Computed values

Task: estimate the rVV10 result for rhombohedral TlGaSeTe in R3m, No. 160 (remark: doubtful).
Answer: c lattice constant 50.01 angstrom

Task: estimate the r2SCAN+rVV10+SOC result for Y5ScNi2Zn4 in C2/m (+3% biaxial strain in the (001) plane, other dimensions held).
Answer: density of electronic states g(E) within roughly 0.4 eV on either side of the Fermi level 0.670 states/eV per atom